Computed values

We ran r²SCAN+rVV10 on K2Au2PaTe4 [C2/m] and found that its main component V_zz of the EFG tensor at Au is 41.9 ×10²¹ V/m² and its EFG asymmetry parameter η at the Au site is 0.28. We ran DFT-r2SCAN on tetragonal InPtRh₂ [No. 139] and found that its main component V_zz of the EFG tensor at Pt is -1.52 ×10²¹ V/m² and its EFG asymmetry parameter η at the Pt site is 0.00. We ran r²SCAN+U on trigonal F₉Ir₂Ni [No. 150] and found that its main component V_zz of the EFG tensor at Ir is 17.0 ×10²¹ V/m² and its EFG asymmetry parameter η at the Ir site is 0.00. We ran DFT-r2SCAN on orthorhombic IrY₆Zn₅ [No. 65] and found that its main component V_zz of the EFG tensor at Ir is 4.04 ×10²¹ V/m², its EFG asymmetry parameter η at the Ir site is 0.53, its absolute value of the nuclear quadrupole coupling constant of iridium is 79.6 MHz and its highest Ir NQR frequency is 41.7 MHz. We ran r²SCAN+rVV10 on trigonal BiHgITe [No. 156] and found that its main component V_zz of the EFG tensor at Hg is -4.45 ×10²¹ V/m² and its EFG asymmetry parameter η at the Hg site is 0.00. When orthorhombic Al₅AuCaPt [No. 44] is calculated with DFT-r2SCAN, the main component V_zz of the EFG tensor at Pt is -3.07 ×10²¹ V/m² and the EFG asymmetry parameter η at the Pt site is 0.58. We ran DFT-r2SCAN on trigonal Cu₂Hf₃Ir [No. 164] and found that its main component V_zz of the EFG tensor at Ir is 5.78 ×10²¹ V/m², its EFG asymmetry parameter η at the Ir site is 0.00, its absolute value of the nuclear quadrupole coupling constant of iridium is 114 MHz and its highest Ir NQR frequency is 57.0 MHz. When orthorhombic AuBaLaS₃ [No. 63] is calculated with r²SCAN+rVV10, the main component V_zz of the EFG tensor at Au is -12.6 ×10²¹ V/m², the EFG asymmetry parameter η at the Au site is 0.72, the absolute value of the nuclear quadrupole coupling constant of gold is 167 MHz and the highest Au NQR frequency is 90.6 MHz. When monoclinic AgBa₅Ir [No. 15] is calculated with DFT-r2SCAN, the main component V_zz of the EFG tensor at Ir is -6.19 ×10²¹ V/m², the EFG asymmetry parameter η at the Ir site is 0.64, the absolute value of the nuclear quadrupole coupling constant of iridium is 122 MHz and the highest Ir NQR frequency is 65.1 MHz. We ran DFT-r2SCAN on orthorhombic Au₂BiGe [No. 59] and found that its main component V_zz of the EFG tensor at Au is -13.9 ×10²¹ V/m², its EFG asymmetry parameter η at the Au site is 0.38, its absolute value of the nuclear quadrupole coupling constant of gold is 183 MHz and its highest Au NQR frequency is 93.9 MHz. We ran DFT-r2SCAN on Sr8MgPt2 [C2/m] and found that its main component V_zz of the EFG tensor at Pt is -5.29 ×10²¹ V/m² and its EFG asymmetry parameter η at the Pt site is 0.09. We ran DFT-r2SCAN on triclinic AuO₈P₂Ru [No. 2] and found that its main component V_zz of the EFG tensor at Au is -19.9 ×10²¹ V/m², its EFG asymmetry parameter η at the Au site is 0.55, its absolute value of the nuclear quadrupole coupling constant of gold is 263 MHz and its highest Au NQR frequency is 138 MHz. When PtAu6Zn10 [P-31m] is calculated with DFT-r2SCAN, the main component V_zz of the EFG tensor at Pt is -2.54 ×10²¹ V/m², the EFG asymmetry parameter η at the Pt site is 0.00, the main component V_zz of the EFG tensor at Au is -11.7 ×10²¹ V/m², the EFG asymmetry parameter η at the Au site is 0.38, the absolute value of the nuclear quadrupole coupling constant of gold is 155 MHz and the highest Au NQR frequency is 79.2 MHz. When Ag2AuBr6 [P21/c] is calculated with r²SCAN+rVV10, the main component V_zz of the EFG tensor at Ag is 4.76 ×10²¹ V/m², the main component V_zz of the EFG tensor at Au is -5.36 ×10²¹ V/m², the EFG asymmetry parameter η at the Au site is 0.47, the absolute value of the nuclear quadrupole coupling constant of gold is 70.9 MHz and the highest Au NQR frequency is 36.7 MHz. When monoclinic Co₃Nb₂Pt₂ [No. 12] is calculated with DFT-r2SCAN, the main component V_zz of the EFG tensor at Pt is -6.03 ×10²¹ V/m² and the EFG asymmetry parameter η at the Pt site is 0.02. When La2IrPd3Si4 [P-4m2] is calculated with DFT-r2SCAN, the main component V_zz of the EFG tensor at Ir is -12.0 ×10²¹ V/m² and the EFG asymmetry parameter η at the Ir site is 0.00. We ran r²SCAN+rVV10 on tetragonal Ag₃AuBa₂Sb₄ [No. 115] and found that its main component V_zz of the EFG tensor at Au is -2.58 ×10²¹ V/m² and its EFG asymmetry parameter η at the Au site is 0.00. We ran DFT-r2SCAN on tetragonal AuMnZn₂ [No. 139] and found that its main component V_zz of the EFG tensor at Au is 8.55 ×10²¹ V/m² and its EFG asymmetry parameter η at the Au site is 0.00. When cubic Ga₃IrSc [No. 221] is calculated with DFT-r2SCAN, the main component V_zz of the EFG tensor at Ir is 6.05 ×10²¹ V/m² and the EFG asymmetry parameter η at the Ir site is 0.00. We ran DFT-r2SCAN on Zr6Pd5Pt [P-1] and found that its main component V_zz of the EFG tensor at Pt is -17.7 ×10²¹ V/m² and its EFG asymmetry parameter η at the Pt site is 0.96. When PtCu3 [I4/mmm] is calculated with DFT-r2SCAN, the main component V_zz of the EFG tensor at Pt is 1.73 ×10²¹ V/m² and the EFG asymmetry parameter η at the Pt site is 0.00. When orthorhombic FePt₂Zr₅ [No. 55] is calculated with DFT-r2SCAN, the main component V_zz of the EFG tensor at Pt is 21.7 ×10²¹ V/m² and the EFG asymmetry parameter η at the Pt site is 0.23. When monoclinic Ir₂Pd₃Ti₄ [No. 12] is calculated with DFT-r2SCAN, the main component V_zz of the EFG tensor at Ir is -9.92 ×10²¹ V/m², the EFG asymmetry parameter η at the Ir site is 0.64, the absolute value of the nuclear quadrupole coupling constant of iridium is 196 MHz and the highest Ir NQR frequency is 104 MHz. When tetragonal CaIrPdSi₂ [No. 119] is calculated with DFT-r2SCAN, the main component V_zz of the EFG tensor at Si is -1.45 ×10²¹ V/m².